Computed values

Crystal	Space group	Case	Method	Remark	Transverse orbital magnetoresistance Δρ/ρ (averaged over three axes, with field times mean free path at 100 T nm) [%]	Transverse orbital magnetoresistance Δρ/ρ (averaged over three axes, with field times mean free path at 1000 T nm) [%]	Longitudinal orbital magnetoresistance Δρ/ρ (averaged over three axes, with field times mean free path at 100 T nm) [%]	Longitudinal orbital magnetoresistance Δρ/ρ (averaged over three axes, with field times mean free path at 1000 T nm) [%]
Zr2Ni3Si4	Cmce, #64	r2SCAN-relaxed structure, a < c < b	LAK + Boltzmann transport with a constant mean free path	not checked against measurements	2.0	50	0.77	17
Pt2CuAl	P4/mmm	r2SCAN structure	r2SCAN+SOC + Boltzmann transport with a constant mean free path	not checked against measurements	1.4	56	0.64	20
orthorhombic dimolybdenum carbide	-	r2SCAN-relaxed structure, a < c < b	r2SCAN+SOC + Boltzmann transport with a constant mean free path	not checked against measurements	3.2	64	1.4	24
SrPtSn	Pnma, #62	r2SCAN-relaxed structure, b < a < c	LAK + Boltzmann transport with a constant mean free path	not checked against measurements	2.1	50	0.92	18
OsO2	P42/mnm	r2SCAN structure	LAK + Boltzmann transport with a constant mean free path	not checked against measurements	1.2	31	1.0	15
PdSn3	Cmce	r2SCAN structure, axes b < c < a	PBEsol + Boltzmann transport with a constant mean free path	not checked against measurements	5.6	90	2.9	32
V2C	Pbcn	r2SCAN structure, axes a < c < b	r2SCAN + Boltzmann transport with a constant mean free path	not checked against measurements	1.9	61	0.99	27
YAl2Si2	P-3m1, #164	r2SCAN-relaxed structure	HSE06 + Boltzmann transport with a constant mean free path	not checked against measurements	0.78	28	0.63	28
BaPtIn2	Cmcm, #63	r2SCAN-relaxed structure, a < c < b	PBEsol + Boltzmann transport with a constant mean free path	not checked against measurements	1.7	40	0.57	13
YZnAl	P6_3/mmc, #194	r2SCAN-relaxed structure	r2SCAN+SOC + Boltzmann transport with a constant mean free path	not checked against measurements	3.3	68	1.3	23
C15 LaRh2	-	r2SCAN-relaxed structure	HSE06 + Boltzmann transport with a constant mean free path	not checked against measurements	1.9	53	0.57	9.4
CsCl-type RhIn	-	r2SCAN-relaxed structure	r2SCAN + Boltzmann transport with a constant mean free path	not checked against measurements; the lattice has imaginary phonons at 295 K in one or more functionals	0.75	29	0.083	1.9
La3Ta2N6	I4/mmm	r2SCAN structure	r2SCAN + Boltzmann transport with a constant mean free path	not checked against measurements	1.3	46	0.33	5.2
Y3NiAl3Ge2	P-62m	r2SCAN structure	r2SCAN + Boltzmann transport with a constant mean free path	not checked against measurements	2.2	51	0.99	15
α-ThSi2-type lanthanum disilicide	-	r2SCAN-relaxed structure	LAK + Boltzmann transport with a constant mean free path	not checked against measurements	2.0	38	1.2	24
Heusler Ni2ZrIn	Fm-3m, #225	r2SCAN-relaxed structure	LAK + Boltzmann transport with a constant mean free path	not checked against measurements	1.5	42	1.0	15
Y3Ni6Ga2	Im-3m, #229	r2SCAN-relaxed structure	LAK + Boltzmann transport with a constant mean free path	not checked against measurements	4.6	94	2.5	32
Mg2Ir5BeB2	P4/mbm, #127	r2SCAN-relaxed structure	r2SCAN + Boltzmann transport with a constant mean free path	not checked against measurements	5.6	120	4.7	72
SrNbO3	Pnma	r2SCAN structure, axes a < c < b	r2SCAN + Boltzmann transport with a constant mean free path	not checked against measurements	0.49	13	0.23	6.7
Heusler Ni2HfAl	-	r2SCAN-relaxed structure	r2SCAN+SOC + Boltzmann transport with a constant mean free path	not checked against measurements	0.98	37	0.45	9.3
CsCl-type HfRh	-	r2SCAN-relaxed structure	r2SCAN+SOC + Boltzmann transport with a constant mean free path	not checked against measurements; the lattice has imaginary phonons at 295 K in one or more functionals	0.59	20	0.23	8.6
Li2RhAl	F-43m, #216	r2SCAN-relaxed structure	HSE06 + Boltzmann transport with a constant mean free path	not checked against measurements	0.71	23	0.23	5.3
LiRh2Si2	P4/mbm, #127	r2SCAN-relaxed structure	PBEsol + Boltzmann transport with a constant mean free path	not checked against measurements	1.9	41	0.99	20
Ti2C	Fd-3m	r2SCAN structure	PBEsol + Boltzmann transport with a constant mean free path	not checked against measurements	0.95	32	0.27	6.3
ScPtP	Pnma, #62	r2SCAN-relaxed structure, b < a < c	HSE06 + Boltzmann transport with a constant mean free path	not checked against measurements; its Fermi surface is small, so slight doping could change this greatly	4.4	180	1.4	35
A15 Mo3Ge	Pm-3n, #223	r2SCAN-relaxed structure	PBEsol + Boltzmann transport with a constant mean free path	not checked against measurements	2.1	38	0.34	3.4
tetragonal WSi2	I4/mmm	r2SCAN structure	r2SCAN+SOC + Boltzmann transport with a constant mean free path	not checked against measurements	0.42	27	0.014	0.57
Pt13In9	C2/m, #12	r²SCAN geometry, b < c < a setting	r2SCAN+SOC + Boltzmann transport with a constant mean free path	not checked against measurements	2.9	73	1.5	24
LuCuSi	P6_3/mmc, #194	r2SCAN-relaxed structure	HSE06 + Boltzmann transport with a constant mean free path	not checked against measurements	1.8	64	0.39	7.8
La2TeI2	R-3m, #166	r2SCAN-relaxed structure	HSE06 + Boltzmann transport with a constant mean free path	not checked against measurements; without dispersion, so weakly bound layers or chains may lie too far apart	2.5	93	4.0	120
Ti3AuH3	Pm-3n, #223	r2SCAN-relaxed structure	r2SCAN+SOC + Boltzmann transport with a constant mean free path	not checked against measurements	1.3	38	0.20	2.4
LiRh3	Imm2	r2SCAN structure, axes a < c < b	LAK + Boltzmann transport with a constant mean free path	not checked against measurements	1.0	32	0.20	5.9